r2SCAN+SOC gives Zr2TiNb [P4/mmm] a Ti orbital moment for magnetization along the c axis of -0.025 μB, a Nb orbital moment for magnetization along the c axis of -0.033 μB and an orbital magnetic moment of titanium with spins along the a axis of -0.025 μB.

r2SCAN+SOC predicts that MnNi12Zn3 [P4/mmm, tetragonal] has a Mn orbital moment for magnetization along the c axis of 0.014 μB and an orbital magnetic moment of manganese with spins along the a axis of 0.014 μB.

r2SCAN with HSE06 band edges gives Mn at the Y position in YAl₇N₈ [Cm, #8] (in the growth that favours it most) (remark: Its formation energy is below zero at every Fermi level, so either the crystal takes up this defect in bulk, or a competing phase that would limit it isn't listed) an E_form (EF at midgap) of -0.89 eV.

r2SCAN with HSE06 band edges gives a N self-interstitial (N(i)) in ordered In0.5Al0.5N [I-42d, tetragonal] (equilibrated with the crystal's decomposition phases) (remark: further charges may be stable) a defect formation energy of the +3 charge state for EF at the valence band edge of 1.18 eV.